{"compound": "(010)-oriented ordered Cs₀.₂K₀.₈ surface", "space_group": "#12", "system": "film thickness 14.7 Å", "method": "WC", "E_vac − EF [eV]": 0.9}
{"compound": "triniobium octachloride", "space_group": "#164", "system": "2D form, 3 monolayers", "method": "LDA", "E_vac − EF [eV]": 4.9}
{"compound": "(0001)-oriented Mo₃InTe₃ surface", "space_group": "#176", "system": "film thickness 4.6 Å", "method": "PBE", "E_vac − EF [eV]": 4.6}
{"compound": "AuInO2", "space_group": "R-3m", "system": "(10-10) surface, 5.7 Å film", "method": "r²SCAN", "E_vac − EF [eV]": 5.9}
{"compound": "Nb₂W₂MoS₁₀", "space_group": "#8", "system": "2D form, 1-layer slab", "method": "rVV10", "E_vac − EF [eV]": 6.0}
{"compound": "Ir2ZnSi2", "space_group": "P-3m1", "system": "(0001) surface, 11.0 Å film", "method": "rev-vdW-DF2", "E_vac − EF [eV]": 5.2}
{"compound": "MnFeB2", "system": "(100) film, about 7 Å thick (on the ordered crystal's own axes), with Ru for the outermost Fe", "method": "PBE", "E_vac − EF [eV]": 4.8}
{"compound": "(010)-oriented ReCoP surface", "space_group": "#62", "system": "film thickness 3.8 Å", "method": "PW91", "E_vac − EF [eV]": 4.3}